Computed values

Crystal, Space group, Case, Theory, Remark, Result, lab value
1L-PtSe2/ruthenium (10-11), -, -, r²SCAN+rVV10, the sheet didn't stay whole, rigid work of separation 2.15 J/m²; monolayer–substrate separation 2.02 Å; contact work function 5.04 eV; E_vac(with sheet) − E_vac(without sheet) 0.0358 eV, -
molybdenum ditelluride/molybdenum disulfide bilayer, -, -, r²SCAN+rVV10 with HSE06 band edges, -, CBO (top layer − the bottom layer) 0.387 eV, -
InGaAs (25% In)/In0.25Al0.6875Ga0.0625As heterostructure grown on In0.25Ga0.75As(001), -, -, HSE06+SOC, -, VBO (first layer − the second layer) 0.373 eV; calculated band gap of the first layer 0.883 eV, -
Mo on Cd2SeTe(001), -, -, DFT (r2SCAN), -, interfacial energy per unit area (γ_int) 1.45 J/m², -
orthorhombic iron diphosphide (010)/tetragonal copper indium diselenide (101), -, -, r²SCAN+rVV10 with HSE06 band edges, -, VBO (film − the substrate) -0.526 eV; CBO (film − the substrate) 0.346 eV, -
AlNi4Mn3, "Im-3m, no. 229", -, DFT (r2SCAN), -, volume 12 A^3/atom, -
"trigonal magnesium bromide (0001)/hexagonal tungsten disulfide (0001), coincidence cell 2", -, -, r²SCAN+rVV10 with HSE06 band edges, -, VBO (film − the substrate) -2.40 eV; CBO (film − the substrate) 1.55 eV, -
W2Ni3P, P63/mmc, -, DFT (r2SCAN), with spin-orbit coupling, energy relative to competing phases 60 meV per atom, -
hexagonal titanium (0001) on top of B3 aluminum antimonide (111)B, -, -, r²SCAN+rVV10, -, shortest nearest-neighbor distance across the interface 2.71 Å; interface dipole -0.660 eV, -
"P41212 SiO2(001) on F-43m AlP(100), fit 2", -, -, r²SCAN+rVV10, -, shortest nearest-neighbor distance across the interface 1.74 Å, -
cubic yttrium hexaboride (110) on top of cubic boron arsenide (110), -, -, r²SCAN+rVV10, -, shortest nearest-neighbor distance across the interface 1.71 Å; interface dipole 0.606 eV, -
IrPt electrode on a-Al2O3, -, -, DFT (r2SCAN), a learned potential made the glass, Φm of the separated electrode 5.32 eV; unrelaxed work of adhesion 1.28 J/m², -
1L-MoSSe (S side down)/tantalum disulfide, -, -, r²SCAN+rVV10, -, rigid work of separation 0.326 J/m²; monolayer–substrate separation 3.20 Å; contact work function 6.13 eV; E_vac(with sheet) − E_vac(without sheet) -0.923 eV, -
Zr2Te, P-62m, (21-31) surface, DFT (r2SCAN), -, surface energy per unit area 1.0 J/m², -
"cubic rubidium chloride (100)/cubic calcium oxide (100), coincidence cell 2", -, -, r²SCAN+rVV10 with HSE06 band edges, -, VBO (film − the substrate) -2.13 eV; CBO (film − the substrate) -1.15 eV, -
monoclinic molybdenum dioxide (010) on top of rhombohedral alumina (0001), -, -, r²SCAN+rVV10, this method failed a lab check: work of separation, work of separation 0.683 J/m², -
trigonal zirconium disulfide (0001)/cubic barium fluoride (111), -, -, r²SCAN+rVV10 with HSE06 band edges, -, VBO (film − the substrate) 2.19 eV; CBO (film − the substrate) -4.97 eV, -
cubic cadmium sulfide (110) on top of cubic zinc aluminate (110), -, -, r²SCAN+rVV10, -, work of separation 1.05 J/m²; shortest nearest-neighbor distance across the interface 2.28 Å; interface dipole -0.364 eV, -
Al4Pt2Ho3, "P-62m, no. 189", -, DFT (PBEsol), -, modulus of rigidity (G) 51 GPa; tensile modulus 132 GPa, -
hafnium monosilicide/aluminum phosphide (001) stack, -, -, r²SCAN with HSE06 band edges, this method failed a lab check: a barrier's change between two contacts on one III–V crystal; this method failed a lab check: a barrier's change between two nitrides or other such compounds on Si or Ge, n-type Schottky barrier 0.263 eV; p-type Schottky barrier 1.99 eV, -
Ta4Ca3O12, "R32, no. 155", -, DFT (r2SCAN), -, volume 13 A^3/atom, -
gallium nitride/a-Al0.8Nd0.2O1.5 interface, -, -, r²SCAN with hybrid band edges, a learned potential made the glass; 4f levels left out, valence band offset (barrier for holes) 1.44 eV, -
rhombohedral SrSn2As2 (0001)/hexagonal boron nitride (0001), -, -, r²SCAN+rVV10 with HSE06 band edges, this method failed a lab check: a barrier's change between two metals on one substrate, n-type Schottky barrier 2.56 eV; p-type Schottky barrier 2.96 eV, -
orthorhombic strontium hafnate (010)/cubic germanium (100), -, -, r²SCAN+rVV10 with HSE06 band edges, -, VBO (film − the substrate) -3.52 eV; CBO (film − the substrate) 1.55 eV, the interface of SrHfO3 with Ge: valence band offset 3.27 eV (Ge's edge is the higher)